Hf0.71Ta0.29O2.145 glass was studied in DFT-r2SCAN (remark: a learned potential made the glass), where its static relative permittivity equals 19.0. amorphous Mo78Al17N5 was studied in DFT-r2SCAN (remark: a learned potential made the glass), where its volumetric mass density equals 8.654 g/cm^3, its mean coordination equals 12.4, its average distance between bonded atoms equals 2.831 Å and its formation energy equals 0.123 eV per atom. Nb0.67La0.33O2.17 glass was studied in DFT-r2SCAN (remark: a learned potential made the glass), where its static relative permittivity equals 23.7. Within DFT-HSE06, amorphous Si68Al25Y7 oxynitride with 13% N (remark: a learned potential made the glass) is found to have a computed energy gap including band tails of 4.94 eV. Hf0.7Sr0.3O1.7 glass was studied in r2SCAN with HSE06's shift (remark: a learned potential made the glass), where its computed Tauc gap equals 5.54 eV and its refractive index (633 nm) equals 1.965. Y0.65Si0.18Ta0.17O1.76 glass was studied in r2SCAN+rVV10 (remark: a learned potential made the glass), where its volumetric mass density equals 5.364 g/cm^3, its E-modulus equals 101 GPa, its average number of nearest neighbors per cation equals 5.94, its average distance between bonded atoms equals 2.166 Å and its formation energy equals -3.57 eV per atom. Within DFT-r2SCAN, Mo0.66W0.34 glass (remark: a learned potential made the glass) is found to have a volumetric mass density of 12.86 g/cm^3, a mean coordination of 12.9, an average distance between bonded atoms of 2.886 Å and a formation energy of 0.365 eV per atom. Within r2SCAN+rVV10, amorphous Zr89Sr11 oxide (remark: a learned potential made the glass) is found to have a volumetric mass density of 5.305 g/cm^3, an E-modulus of 126 GPa, an average number of nearest neighbors per cation of 6.49, an average distance between bonded atoms of 2.184 Å and a formation energy of -3.64 eV per atom. Si0.46Sr0.31Al0.23O1.575 glass was studied in DFT-HSE06 (remark: a learned potential made the glass), where its computed energy gap including band tails equals 5.20 eV. Within DFT-r2SCAN, SiBOxNy glass (Si:B = 75:25, O:N = 81:19) (remark: a learned potential made the glass) is found to have a static relative permittivity of 4.26. Mg0.5Y0.35Hf0.15O1.325 glass was studied in DFT-r2SCAN (remark: a learned potential made the glass), where its static relative permittivity equals 15.7. Within r2SCAN+rVV10, glassy Si–P–Zn–Y–O (21.1 at.% Si, 7 at.% P, 3 at.% Zn, 2.3 at.% Y and 66.4 at.% O) (remark: a learned potential made the glass) is found to have a volumetric mass density of 2.647 g/cm^3, an E-modulus of 58.5 GPa, an average number of nearest neighbors per cation of 4.08, an average distance between bonded atoms of 1.691 Å and a formation energy of -2.79 eV per atom. Within r2SCAN with HSE06's shift, Sn0.4Al0.33In0.27O1.7 glass (remark: a learned potential made the glass) is found to have a computed Tauc gap of 2.82 eV and a refractive index (633 nm) of 1.966. In0.61Sn0.17Zn0.14Ge0.08O1.555 glass was studied in r2SCAN with HSE06's shift (remark: a learned potential made the glass), where its refractive index (633 nm) equals 2.107. amorphous Al59Si41 oxynitride with 46% N was studied in DFT-r2SCAN (remark: a learned potential made the glass), where its static relative permittivity equals 8.69. Within r2SCAN+rVV10, Y0.46Al0.28Zr0.26O1.63 glass (remark: a learned potential made the glass) is found to have a volumetric mass density of 4.804 g/cm^3, an E-modulus of 132 GPa, an average number of nearest neighbors per cation of 5.85, an average distance between bonded atoms of 2.149 Å and a formation energy of -3.64 eV per atom.